Sc2TiGa (P4/mmm)
functional: HSE06 hybrid DFT
heat of formation: -0.28 eV per atom

ordered Pt5Sn0.5Ge0.5 (P-1)
functional: DFT-LDA
remark: doubtful: it includes the strain energy of another functional's geometry
heat of formation: -0.16 eV per atom

Cd3Hg2Se6Zn (P1)
functional: r²SCAN+SOC
remark: doubtful: it includes the strain energy of another functional's geometry
heat of formation: -0.61 eV per atom

Br5CaClPb2 (Cm)
functional: r²SCAN+D3(BJ)
remark: doubtful: it includes the strain energy of another functional's geometry
heat of formation: -1.71 eV per atom

AlAu2InPt2Ti2 (P-4m2)
functional: DFT-LDA
remark: doubtful: it includes the strain energy of another functional's geometry
heat of formation: -0.63 eV per atom

CaSbZr (P4/nmm)
functional: r²SCAN+SOC
heat of formation: -0.93 eV per atom

Cr2Fe (Cmcm)
functional: OFR2
remark: doubtful: it includes the strain energy of another functional's geometry
heat of formation: 0.16 eV per atom

Ba3MgO (Pm-3m)
functional: HSE06 hybrid DFT
heat of formation: -1.02 eV per atom

Nb2RuAl3 (P63/mmc)
functional: MACE-MPA-0 (machine-learned potential)
heat of formation: -0.48 eV per atom

Ag2Ga2S3Te (C2)
functional: r²SCAN+D4
remark: doubtful: it includes the strain energy of another functional's geometry
heat of formation: -0.57 eV per atom

GeHgRb2Se4 (I-4)
functional: PET-OMAD-S (machine-learned potential)
heat of formation: -0.68 eV per atom

InO3Sc (Imma)
functional: DFT (PBEsol)
heat of formation: -2.50 eV per atom

Al2GeZr (I4/mmm)
functional: MS-PBEl
heat of formation: -0.50 eV per atom

Br4CsH2K (I422)
functional: DFT-LDA
heat of formation: -1.32 eV per atom

GaPtSc (P-62m)
functional: DFT-LDA
remark: doubtful: it includes the strain energy of another functional's geometry
heat of formation: -1.09 eV per atom

Ge4Mn (Im-3m)
functional: DFT (PBEsol)
heat of formation: 0.14 eV per atom